tetragonal AlTi<sub>2</sub>ZrSi (I4/mmm) / r2SCAN meta-GGA / mean atomic volume: 17.1 A^3/atom
monoclinic ThLaPS<sub>3</sub> (P2<sub>1</sub>/m) / r2SCAN meta-GGA / crystal density: 6.15 g/cm^3 / E<sub>coh</sub>: 5.73 eV/atom
cubic UCaBa<sub>2</sub>O<sub>6</sub> (Fm-3m) / HSE06 hybrid DFT / calculated minimum vertical gap between the valence and conduction bands: 4.16 eV
intermetallic YIrPtGa$_{2}$ (P4/nmm), spin-unpolarized / DFT (PBE) / crystal density: 11.09 g/cm^3 / E<sub>coh</sub>: 5.27 eV/atom / electronic density of states at the Fermi level N(E<sub>F</sub>): 0.52 per eV per atom
orthorhombic rhodium(III) oxide hydroxide (Pmn2<sub>1</sub>) / r2SCAN meta-GGA / crystal density: 6.85 g/cm^3
tetragonal Mn<sub>4</sub>CN<sub>2</sub> (P4/mmm) / r2SCAN meta-GGA / mean atomic volume: 9.9 A^3/atom
tetragonal Pt<sub>5</sub>RhY<sub>2</sub> (P4/mmm) / DFT (PBE) / crystal density: 15.03 g/cm^3 / signed distance to the hull of all other phases (positive above): 14 meV atom⁻¹ / E<sub>coh</sub>: 6.13 eV/atom / electronic density of states at the Fermi level N(E<sub>F</sub>): 0.97 per eV per atom
RbInCrF4 (Cm) / r2SCAN+U / magnetization M: 0.00 μB/atom